Formula & System & Theory & Remark & Areal number density of film Hf to electrode Ta contacts [per nm²] & Length of the shortest contact between hafnium in the film and tantalum in the electrode [angstrom] & Average Hf–Ta contact length (Hf in the film, Ta in the electrode) [angstrom] & Areal number density of film Zr to electrode Ta contacts [per nm²] & Length of the shortest contact between zirconium in the film and tantalum in the electrode [angstrom] & Average Zr–Ta contact length (Zr in the film, Ta in the electrode) [angstrom] \\
\hline
short-circuited TaN(111)/Pca2_1-Hf$_{0.5}$Zr$_{0.5}$O$_2$(001)/TaN(111) heterostructure with each electrode terminated by its Ta plane & 8 cation planes thick, ordered alloy, rock-salt TaN strained to fit the film, abrupt single-domain model, polarization counted from cubic fluorite, with 1/2 N added for each outermost cation at its top interface, polarized away from the top interface, at the interface that the polarization points away from & r2SCAN+rVV10 & not checked against measurements; an electrode reconstructed & 11.4 & 3.08 & 3.49 & 11.4 & 3.10 & 3.46 \\